| formula | symmetry | system | method | remark | result |
|---|---|---|---|---|---|
| BaCaNi | P2<sub>1</sub>/m, no. 11 | under uniaxial strain of -1% in the [100] direction | SevenNet-0 (machine-learned potential) | doubtful: it relaxed to a cell whose proportions differ from the given one's by over 8% | energy relative to the unstrained cell 0.177 meV/atom; uniaxial stress, positive in tension -0.165 GPa |
| Ga<sub>6</sub>AlAsSb<sub>6</sub> | Imm2, no. 44 | under uniaxial strain of +1% in the [100] direction | PET-OMAD-S (machine-learned potential) | - | energy relative to the unstrained cell 0.660 meV/atom; uniaxial stress, positive in tension 0.740 GPa |
| Bi<sub>2</sub>GeO<sub>5</sub> | Cmc2<sub>1</sub>, no. 36 | (001)-plane biaxial strain: +2% | PBEsol | - | energy relative to the unstrained cell 6.333 meV/atom; mean in-plane stress, positive in tension 3.381 GPa |
| GaAl<sub>2</sub>P<sub>2</sub>As | I-4m2, no. 119 | (001)-plane biaxial strain: +1.5% | PET-OMAD-S (machine-learned potential) | - | energy relative to the unstrained cell 3.207 meV/atom; mean in-plane stress, positive in tension 1.599 GPa |
| α-GeTe | R3m | +3% uniaxial strain along [11-20], other dimensions held | PET-OMAD-S (machine-learned potential) | - | energy relative to the unstrained cell 6.277 meV/atom; uniaxial stress, positive in tension 2.469 GPa |
| SrAl<sub>2</sub>O<sub>4</sub> | C2, no. 5 | (010)-plane biaxial strain: -0.75% | PET-OMat-S (machine-learned potential) | - | energy relative to the unstrained cell 0.765 meV/atom; mean in-plane stress, positive in tension -1.148 GPa |
| CsSiS<sub>3</sub> | P-1, no. 2 | under uniaxial strain of -0.75% in the [100] direction | PET-OMat-S (machine-learned potential) | - | energy relative to the unstrained cell 0.347 meV/atom; uniaxial stress, positive in tension -0.508 GPa |
| Bi<sub>2</sub>Se<sub>3</sub> | P2<sub>1</sub>/m, no. 11 | (100)-plane biaxial strain: -3% | r²SCAN | - | energy relative to the unstrained cell 11.70 meV/atom; mean in-plane stress, positive in tension -1.966 GPa |
| Sr4NiPtCu2P4 | Imm2 | +1% biaxial strain in the (001) plane | r²SCAN | - | energy relative to the unstrained cell 1.873 meV/atom; mean in-plane stress, positive in tension 1.528 GPa |
| AlBAs<sub>2</sub> | P-4m2, no. 115 | (001)-plane biaxial strain: +1.5% | r²SCAN | - | energy relative to the unstrained cell 4.526 meV/atom; mean in-plane stress, positive in tension 2.615 GPa |
| Be3HgTe4 | P-43m | +3% biaxial strain in the (110) plane, other dimensions held | GFN1-xTB (tight binding) | - | energy relative to the unstrained cell 23.38 meV/atom; mean in-plane stress, positive in tension 4.920 GPa |
| Sr<sub>3</sub>Ga<sub>3</sub>Ge<sub>2</sub>SbO<sub>14</sub> | P321, no. 150 | (0001)-plane biaxial strain: +1.5% | r²SCAN | - | energy relative to the unstrained cell 3.146 meV/atom; mean in-plane stress, positive in tension 2.419 GPa |
| Ca<sub>2</sub>AuBi | Fm-3m, no. 225 | ε<sub>biax</sub> = -2.25% in the (001) plane, all other strains zero | PET-OMat-S (machine-learned potential) | - | energy relative to the unstrained cell 9.280 meV/atom; mean in-plane stress, positive in tension -2.487 GPa |
| Al3NP2 | P3m1 | -1% biaxial strain in the (0001) plane | PBEsol | - | energy relative to the unstrained cell 2.126 meV/atom; mean in-plane stress, positive in tension -2.011 GPa |
| ordered In<sub>0.8</sub>Al<sub>0.2</sub>N | R3m, no. 160 | under uniaxial strain of -3% in the [1-100] direction | r²SCAN | - | energy relative to the unstrained cell 6.707 meV/atom; uniaxial stress, positive in tension -4.761 GPa |
| ordered Si<sub>0.25</sub>Ge<sub>0.75</sub> | R3m, no. 160 | (0001)-plane biaxial strain: +3% | Tersoff (force field) | - | energy relative to the unstrained cell 22.35 meV/atom; mean in-plane stress, positive in tension 5.177 GPa |